Computed values

| Compound | Space group | Case | Theory | Remark | Result |
|---|---|---|---|---|---|
| monoclinic HfO$_{2}$ | - | hafnium-site lutetium, charge +1, spin 1, about C1 symmetry, nucleus: Hf with 7 O at 2.05 to 2.19 Å, 3.84 Å from the atom with the most spin | hybrid DFT (HSE06) | a lower, rearranged state exists; the isotropic part lacks core polarization | A$_{iso}$(¹⁷⁷Hf) -10.2 MHz; dipolar ¹⁷⁷Hf hyperfine coupling constant T (A∥ = a$_{iso}$ + 2T) 0.37 MHz |
| α-quartz SiO$_{2}$ | P3$_{2}$21 | defect pair of an oxygen-site vacancy and silicon-site zirconium, spin state with total moment 0 μB for defect charge +2 and 1 μB for defect charge +1, metastable form of the defect at charge +2 | DD-r²SCAN | one charge is never the lowest (negative U); one vibration describes it poorly; such barriers missed their lab check, and real ones can be far lower | height of the crossing point above the initial-state minimum in the configuration coordinate diagram, hole capture at q = +1 0.17 eV |
| MoO$_{2}$Br$_{2}$(a) → MoO$_{2}$Br(a) + Br(a) on the Mo(321) surface with a preadsorbed bromine density of 6.3 atoms/nm² | - | surface cell area 1.11 nm² | harmonic transition-state theory on r²SCAN+rVV10//rev-vdW-DF2 | the same calculation in rev-vdW-DF2 missed its lab check on clean surfaces' barriers; the layer rearranges into a higher form than its reference, and a lower one may exist; the saddle has no imaginary mode on a rigid slab; may be too fast, as any rise to the separated fragments isn't counted | log10 of the forward rate constant in s⁻¹ at 200 °C 7.8; log10 of the forward rate constant in s⁻¹ at 300 °C 8.6; log10 of the forward rate constant in s⁻¹ at 400 °C 9.2 |